{"formula": "amorphous mixed oxide of indium, gallium and zinc in the atomic proportions 1:3:6", "case": "O atom (bonded to 2 In and 2 Zn; 3.35 Å from the defect) at interstitial H (charge -1; as a hydroxyl; nearest metals Zn at 2.3 Å, Zn at 2.3 Å, Zn at 2.6 Å, Zn at 2.7 Å and In at 2.8 Å)", "xc": "r²SCAN", "remark": "such values missed their lab check; a learned potential made the glass; metals trap two of the electrons, and in HSE06 such forms are almost never as stable as charge +1", "oxygen-17 quadrupolar coupling C_Q [MHz]": -1.86, "EFG asymmetry parameter η": 0.44}
{"formula": "the reaction Ti(C6H6)2* → Ti(C6H6)* + C6H6* on Si-terminated C54-TiSi2(111) precovered with 1.7 C6H6 per nm²", "case": "1.82 nm² cell", "xc": "harmonic transition-state theory on r²SCAN+rVV10//rev-vdW-DF2", "remark": "the same calculation in rev-vdW-DF2 missed its lab check on clean surfaces' barriers; the path may rise further; only an estimate, as no saddle converged; may be too fast, as any rise to the separated fragments isn't counted", "log10(k1/s⁻¹), forward step, T = 200 °C": 5.9, "log10(k1/s⁻¹), forward step, T = 300 °C": 7.2, "log10(k1/s⁻¹), forward step, T = 400 °C": 8.2}
{"formula": "TiN(001)/monoclinic ZrO2(010)/TiN(001) capacitor", "case": "Al on Zr's site (2.4 Å into the monoclinic ZrO2(010) from the electrode's outer plane; nearest its centre are Al at 0.0 Å, O at 1.8 Å and O at 1.9 Å) in a stack", "xc": "PBEsol on r²SCAN geometries", "remark": "atoms' shifts narrowly missed their lab check; one small model of the interface; the stack has a lower, rebuilt form; includes a wider rearrangement of the stack; the stack's own moments are left out", "initial-state O 1s BE with the defect minus that without it, for one atom 1.8 Å from the defect center [eV]": -0.72, "initial-state O 1s BE shift due to the defect for the atom with the lower of 2 distinct values 1.9 Å from its center [eV]": -0.36, "defect-induced O 1s XPS binding energy shift in the initial-state approximation for the one atom of the higher-valued of 2 types located 1.9 Å from the center of the defect [eV]": -0.17, "initial-state O 1s BE with the defect minus that without it, for one atom 2.0 Å from the defect center [eV]": -0.16, "initial-state O 1s BE with the defect minus that without it, for one atom 2.1 Å from the defect center [eV]": -0.10, "initial-state N 1s BE with the defect minus that without it, for one atom 2.3 Å from the defect center [eV]": -0.23}
{"formula": "interface-adjacent O interstitial in the Al2O3/GaN(0001) heterostructure", "case": "3.8 Å into a-Al2O3 from interface 1, Ga-face GaN(0001)/a-Al2O3, bonded to 2 Al + 1 O for q = 0, to 3 Al for q = -2", "xc": "HSE", "remark": "one site in one model; a metastable level; this method missed its lab check; includes rebonding", "1D configuration coordinate offset ΔQ, charge states 0/-1 [amu^½ Å]": 6.4}
{"formula": "rhombohedral YOF", "case": "As atom occupying a F lattice site", "xc": "r²SCAN", "net atomic charge of As from Bader analysis, defect charge state +6 [e]": 2.75}
{"formula": "4H-SiC", "sg": "P63mc", "case": "Ti–N defect pair (Ti_Si–N_i), 4H polytype, charge 0, spin 1/2, on the quasi-cubic site of Si, about Cs symmetry, nucleus: Si with 1 N at 1.67 Å and 3 C at 1.85 to 1.86 Å, 1.67 Å from the atom with the most spin", "xc": "PBEsol on HSE06 geometries", "remark": "the isotropic part lacks core polarization", "isotropic part of the ²⁹Si hyperfine tensor [MHz]": 13.2, "anisotropic HF interaction constant b for ²⁹Si (defined by A∥ = a + 2b) [MHz]": 0.45}
{"formula": "an O vacancy with added H and OH near the interface of HfO2/SiO2 on Si(001)", "case": "0.1 Å into the amorphous SiO2 from interface 1, the upper (001) face of Si against SiO2", "xc": "HSE", "remark": "one site in one model", "M_tot (spin) for charge state +2 [μ_B]": 0.00}
{"formula": "clean (111) surface of Cu2O following HCl adsorption to a coverage of 2.4 molecules/nm²", "case": "reaction HCl(g) → HCl(surface, split or whole), surface unit cell of 1.24 nm²", "xc": "RPBE//r²SCAN+rVV10", "remark": "not checked against measurements; a rebuilt layer, which a real surface needn't reach", "mean energy change of the reaction on going from zero to this coverage [eV]": -1.46, "mean differential reaction energy over the coverage step from 0.8 per nm² to this coverage [eV]": -1.21}
{"formula": "amorphous mixed oxide of indium, gallium and zinc in the atomic proportions 2:3:1", "case": "O atom (bonded to 1 In, 1 Ga and 2 Zn; 2.90 Å from the defect) at an O vacancy holding one H (charge +1; as H on metal; the missing O was bonded to 2 Ga and 1 Zn; nearest metals Ga at 1.7 Å, Zn at 2.2 Å, Ga at 2.2 Å, Zn at 2.8 Å and Ga at 3.2 Å)", "xc": "HSE06 on r²SCAN geometries", "remark": "such values missed their lab check; a learned potential made the glass; includes a lasting rearrangement of the glass", "oxygen-17 quadrupolar coupling C_Q [MHz]": 3.27}
{"formula": "dimerized Si(100)-(2×1) with one terminal Si-H bond per dimer atom", "case": "etch step (*Si)2(*SiH)SnH + H(g) → (*Si)(*SiH)SnH2 + *Si• (H• breaking the Sn-Si back bond, from the Sn side; Sn in place of the reacting Si atom), 1.18 nm² supercell", "xc": "r²SCAN+rVV10", "remark": "its k-points omit Γ, so the gap may be too wide", "vacuum-aligned HOMO level of the starting slab [eV]": -5.16, "lowest unoccupied level of the slab relative to the vacuum level before reaction [eV]": -3.50}
{"formula": "perovskite CaTiO3 with 1 Zn for Ti and 2 Nb for Ti in 8 formula units", "case": "lowest arrangement found, stress-free, space group P1", "xc": "r²SCAN+rVV10", "remark": "not checked against measurements", "mean bond distance around Ca [Å]": 2.451, "length of the shortest bond to any calcium atom [Å]": 2.274, "effective number of nearest neighbors around Ca": 7.3, "largest Ca displacement magnitude u_max from ideal positions [Å]": 0.33, "mean bond distance around Ti [Å]": 1.955, "length of the shortest bond to any titanium atom [Å]": 1.848}
{"formula": "hydroxylated (0001) slab of hexagonal La2O3 (OH coverage: 10.0 nm⁻²)", "case": "surface O atom (bonded to H and 2 La, and to Al of the adsorbate; donating an H bond to O; 0.1 Å above the adsorbate-free surface's top heavy atom) beside the adsorbed product of the step O-H* + AlMe2(OiPr) → O-AlMe(OiPr)* + CH4, at a coverage of 0.83/nm²", "xc": "PBEsol ΔSCF on r²SCAN+rVV10 geometries", "remark": "its lab check passed, but had no case like this; one of several forms of this termination; the surface is metastable, as it has a lower form; the product may have lower forms; a little less sure, as it converged slowly", "O 1s BE (vs. E_vac of the adsorbate-free surface, one-point calibration to experiment) [eV]": 535.16}
{"formula": "AlAs", "sg": "F-43m", "case": "uniaxial tension along [100] superimposed on a constant hydrostatic pressure of 4 GPa, other stress components relaxed, stress and strain relative to the hydrostatic state", "xc": "r²SCAN", "σ_true (tension, ε = 15%) [GPa]": 15.6, "σ_true (tension, ε = 17.5%) [GPa]": 18.5, "σ_true (tension, ε = 20%) [GPa]": 21.3, "σ_true (tension, ε = 22.5%) [GPa]": 23.9, "σ_true (tension, ε = 25%) [GPa]": 26.2}
{"formula": "orthorhombic (Pca2_1) HfO2(001) ferroelectric capacitor with W(110) electrodes at zero bias", "case": "8 cation planes thick, bcc W strained to fit the film, abrupt single-domain model, polarization counted from cubic fluorite, with 1/2 H added for each outermost cation at its top interface, polarized away from the top interface", "xc": "LDA on r²SCAN+rVV10 geometries", "remark": "not checked against measurements", "out-of-plane electric field E_film (negative if opposed to the polarization P) [MV/cm]": 1.6}
{"formula": "interstitial Ge atom in a-SiC:H with 42% H", "case": "q = +2, midgap Fermi level, mean over the most stable site in each supercell", "xc": "DD-PBE0 on r²SCAN geometries", "remark": "not checked against measurements; the glass is a bond-switching model", "insertion energy relative to an isolated Ge atom [eV]": 0.38}
{"formula": "Si0.5Ge0.5(100) with Si–OH and Ge–H on every dimer, alternating sides along the dimer row", "case": "C atom (in C4H10Al; bonded to 3 H and C; one of 2 alike) of reacted AlEt3 (split into C4H11AlO (with OH from the slab, with no bond to the surface) and C2H5 (on Si)), at a coverage of 0.82/nm²", "xc": "r²SCAN on r²SCAN+rVV10 geometries", "remark": "one random arrangement of the alloy; other products may be lower", "net Bader charge of the carbon atom in the ground state [e]": 0.05, "Q_Bader of C (final state, incl. core-hole charge) [e]": -1.09, "Bader electron gain ΔN of the adsorbate in response to core ionization (overestimates the transferred charge)": 0.08, "range (max − min) of C 1s shifts over like atoms in the initial-state approximation [eV]": 0.05}